Computed values

According to HSE06, a Sn-for-Hf substitution complexed with an In-for-Hf substitution in baddeleyite-type HfO2 has a pair binding energy for Fermi energy at mid-gap (energy released on pairing) of 0.06 eV, a pair binding energy for Fermi energy at the conduction band edge (energy released on pairing) of -0.22 eV and a pair binding energy for neutral pair from neutral constituents (energy released on pairing) of 0.04 eV. According to HSE06, Si on Ga's site next to a vacancy of Ga in zinc-blende GaP [F-43m] (remark: Si_Ga–v_Ga can rearrange into a lower defect; v_Ga can rearrange into a lower defect) has a pair binding energy for Fermi energy at the valence band edge (energy released on pairing) of 0.14 eV, a pair binding energy for Fermi energy at mid-gap (energy released on pairing) of 1.09 eV, a pair binding energy for Fermi energy at the conduction band edge (energy released on pairing) of 1.09 eV and a pair binding energy for neutral pair from neutral constituents (energy released on pairing) of 2.28 eV. According to r2SCAN, a N-for-C substitution complexed with a C-on-Si antisite in 4H-SiC has a pair binding energy for C_Si (q = 0) + N_C (q = +1) ⇌ (C_Si–N_C) (q = +1) (energy released on pairing) of 0.18 eV. According to r2SCAN, a Hf-for-Si substitution complexed with an Al-for-Si substitution in beta-Si3N4 [P63/m] (remark: some electrons of Al_Si–Hf_Si(-2) may be the host's own) has a pair binding energy for Al_Si (q = -1) + Hf_Si (q = -1) ⇌ (Al_Si–Hf_Si) (q = -2) (energy released on pairing) of -0.52 eV. At the PBE0 level, Cu in an interstitial position complexed with a Ca-for-Al substitution in corundum (Al2O3) (remark: the host may rearrange around Ca_Al–Cu_i(-2); the host may rearrange around Cu_i(-1)) shows a pair binding energy for Ca_Al (q = -1) + Cu_i (q = -1) ⇌ (Ca_Al–Cu_i) (q = -2) (energy released on pairing) of 0.36 eV. According to HSE06, a vacancy of As next to interstitial H in zinc-blende GaAs [F-43m] (remark: v_As–H_i can rearrange into a lower defect; v_As can rearrange into a lower defect) has a pair binding energy for V_As (q = +1) + H_i (q = +1) ⇌ (V_As–H_i) (q = +2) (energy released on pairing) of 1.46 eV and a pair binding energy for V_As (q = -1) + H_i (q = +1) ⇌ (V_As–H_i) (q = 0) (energy released on pairing) of 1.88 eV. At the HSE06 level, an O-site vacancy complexed with a Sc-for-Hf substitution in HfZrO4 [Pc] (chemically ordered alloy) (remark: the host may rearrange around Sc_Hf(+1)) shows a pair binding energy for Fermi level at the host's own trapped hole's level (energy released on pairing) of 0.32 eV. At the r2SCAN level, an O-for-S substitution complexed with a C-for-S substitution in 2H-WS2 shows a pair binding energy for C_S (q = -2) + O_S (q = 0) ⇌ (C_S–O_S) (q = -2) (energy released on pairing) of -0.06 eV.